{"formula": "hafnium tantalum nitride HfTaN", "sg": "Pm", "xc": "AM05", "remark": "doubtful: it includes the strain energy of another functional's geometry", "formation energy from the elements [eV/atom]": -1.1}
{"formula": "ordered In0.25Al0.75N", "sg": "Cm", "xc": "SCAN", "direction-averaged hole mass mh (harmonic mean) [m0]": 0.685}
{"formula": "CuAu-I ordered In0.5Ga0.5As", "xc": "PET-MAD-S 1.6+D3(BJ) (machine-learned potential)", "single-crystal elastic constant C44 [GPa]": 42.84, "ν (Hill average)": 0.274, "HV (empirical estimate) [GPa]": 4.850, "longitudinal sound speed in the polycrystalline material [km s⁻¹]": 4.327, "transverse sound velocity vt of the polycrystalline aggregate [km s⁻¹]": 2.413, "Debye temperature (elastic) [K]": 272.9}
{"formula": "HCrO2", "sg": "Pm", "case": "+1.2% uniaxial strain along [001]", "xc": "GGA-PBEsol", "largest Cr–ligand distance in the first coordination shell [Å]": 1.992, "mean transverse strain ε_trans [%]": -0.336}
{"formula": "ordered Sn0.25Ge0.25Si0.5Se2", "sg": "Imm2", "xc": "SevenNet-l3i5 (machine-learned potential)", "remark": "without LO-TO splitting", "highest phonon wavenumber at q = 0 (without LO–TO splitting) [cm-1]": 312}
{"formula": "BiSbTe3", "case": "sheet, +1.5% uniaxial strain in its plane, at right angles to a shortest lattice vector, other dimensions held", "xc": "LDA", "valence band maximum below the vacuum level [eV]": 4.6}
{"formula": "scandium gallium aluminum antimonide Sc2GaAl2Sb5", "sg": "Cc", "xc": "GGA-PBEsol", "formation energy from the elements [eV/atom]": -0.2}
{"formula": "HfVO4", "sg": "I-4m2", "case": "spins alternating (110) planes", "xc": "GGA-PBEsol", "atomic volume [Å³/atom]": 12}
{"formula": "P2SeS2", "case": "2D sheet", "xc": "GGA-PBE", "mean nearest-neighbor separation [Å]": 2.180, "thickness t measured between outermost atomic centres [Å]": 2.763, "lattice constant a [Å]": 4.777, "lattice constant b [Å]": 11.77, "average nearest-neighbor distance at the 3-coordinate P site [Å]": 2.206}
{"formula": "β-LiAlH4", "xc": "GW (G0W0@PBE)", "calculated band gap [eV]": 5.6}
{"formula": "InAlO3", "sg": "R3m", "xc": "AM05", "remark": "doubtful", "direction-averaged hole mass mh (harmonic mean) [m0]": 1.498}
{"formula": "ZrRe2O8", "sg": "P-3m1", "case": "on the lattice of ZrMo2O8", "xc": "r²SCAN", "N(E) within ~0.4 eV of EF [states/eV per atom]": 0.423}
{"formula": "bismuth gallium nitride BiGa2N3", "sg": "Imm2", "xc": "GGA-PBEsol", "crystal density [g/cm3]": 7.812, "mean nearest-neighbor separation [Å]": 2.006, "lattice constant a [Å]": 3.298, "lattice constant b [Å]": 10.48, "unit-cell edge length c [Å]": 4.805, "average nearest-neighbor distance at the 4-coordinate Bi site [Å]": 2.383}
{"formula": "ordered Ga0.5Al0.5As", "sg": "Cm", "case": "+0.8% equibiaxial strain in (100)", "xc": "revPBE", "calculated Eg (direct) [eV]": 0.977}
{"formula": "ordered W0.75Mo0.25O3", "sg": "P4mm", "case": "-1.6% equibiaxial strain in (001)", "xc": "GGA-PBE", "perpendicular strain ε⊥ along the (001) normal [%]": 2.311}
{"formula": "tin lead germanide SnPbGe2", "sg": "P-4m2", "xc": "RPBE", "remark": "doubtful", "N(E) within ~0.2 eV of EF [states/eV per atom]": 0.131}